DFT results

a shorted capacitor of wurtzite Al0.67Sc0.33N (0001) between Co(0001) electrodes, 8 cation planes thick, ordered alloy with zigzag chains of the rarer cation, hcp Co strained to fit the film, abrupt single-domain model, planes counted from the interface that the polarization points away from by r²SCAN+rVV10 (remark: not checked against measurements; an electrode reconstructed) -> out-of-plane polar cation-anion offset in cation plane 7 0.50 Å, out-of-plane polar cation-anion offset in cation plane 8 0.55 Å
o-hafnium oxide (Pca2₁), N–Sr complex (N_O–Sr_Hf), most stable configuration of each charge state by DD-r²SCAN (remark: the supercell may bias an open shell's anisotropy; not checked against measurements) -> slope of the formation energy with tensile biaxial strain in the (001) plane (charge 0) -245 meV/%, slope of the formation energy with tensile strain under uniaxial stress along [100] (charge 0) -98 meV/%
initially bare α-Al2O3(0001), then modified (O replaced by 2 Cl: 5.1 per nm²), recoil ejection of AlCl from the surface, kick along the outward normal to the group fragment of 1 Al and 1 Cl as a whole with ligands that it shared with its neighbours, which has 2 Al-O, 2 Al-Cl and 1 Cl-Al bonds to the surface and whose Al lies 4.32 Å below the highest atom, 1.37 nm² cell at 0 K, one trajectory after a recoil of 9.972 eV, the departing fragment being the kicked atoms with any ligands that hung on them, less any that have broken away by r²SCAN molecular dynamics (remark: may be off, as the trajectory didn't conserve energy well) -> kinetic energy of the departing fragment along the normal (at 9.49 fs) 8.25 eV, kinetic energy of the departing fragment along the normal (at 21.61 fs) 5.34 eV, kinetic energy of the departing fragment along the normal (at 35.12 fs) 3.27 eV, kinetic energy of the departing fragment along the normal (at 53.47 fs) 1.53 eV, kinetic energy of the departing fragment along the normal (at 87.62 fs) 0.35 eV, kinetic energy of the departing fragment along the normal (at 124.42 fs) 0.70 eV
SiO₂/4H-SiC structure with polar interfaces, C atom (bonded to 4 Si at 1.86 to 1.90 Å; 3.2 Å from the defect's centre; 0.7 Å into the 4H-SiC from the interface at the C face (000-1) of 4H-SiC) at Si on C's site (charge 0; 0.4 Å into the 4H-SiC from the interface at the C face (000-1) of 4H-SiC) in a stack by r²SCAN ΔSCF on HSE06 geometries (remark: atoms' shifts narrowly missed their lab check; one small model of the interface) -> core-level C 1s binding-energy shift (relative to the mean line inside the 4H-SiC without the defect) 0.08 eV
H₃O⁺-driven hydrolytic Si–C bond breaking in aqueous solution for SiF₃–CH₂Cl, a cluster model of an unexposed or plasma-treated low-k film, plus 3 explicit H2O, etchant conc. 1 M, proceeding associatively by ωB97M-V/SMD//B3LYP-D4 (remark: this method missed its lab check; probably too high, as the hydronium must stay beside the bond) -> gas-phase electronic part of the Gibbs energy barrier at 25 °C 188.1 kJ/mol, continuum solvation part of the Gibbs energy barrier at 25 °C -72.2 kJ/mol, zero-point part of the Gibbs energy barrier at 25 °C 3.4 kJ/mol, thermal enthalpy part of the Gibbs energy barrier at 25 °C -6.4 kJ/mol, entropic (-TΔS) part of the Gibbs energy barrier at 25 °C 66.8 kJ/mol
adsorbate-free Pt(111), C atom (bonded to O and 2 C) of intact adsorbed acetylacetone (enol), areal coverage of 0.94 per square nanometer by r²SCAN+rVV10 -> bond length C-O 1.31 Å, shortest bond length C-C 1.43 Å, longest bond length C-C 1.49 Å, height above the adsorbate-free surface's top heavy atom 2.7 Å
beta-silicon nitride, Hf–vacancy complex (Hf_Si–Vac_N), charge 0, spin 1/2, on the N site with 3 Si at a mean 1.73 Å, about Cs symmetry, nucleus: N with 2 Si at 1.71 Å and 1 Hf at 2.07 Å, 2.07 Å from the atom with the most spin by r²SCAN on HSE06 geometries (remark: the sign means little, as η is near 1) -> quadrupole coupling eQVzz/h of ¹⁴N -1.49 MHz
alpha-quartz SiO2 (P3221), Al on Si's site next to F on O's site, in its lowest form at each charge by HSEsol (remark: not checked against measurements) -> relaxation volume (charge 0) 9.3 Å³, slope of the formation energy with tensile biaxial strain in the (001) plane (charge 0) -35 meV/%, slope of the formation energy with tensile strain under uniaxial stress along [100] (charge 0, minimum over orientations) -28 meV/%, slope of the formation energy with tensile strain under uniaxial stress along [100] (charge 0, maximum over orientations) 0 meV/%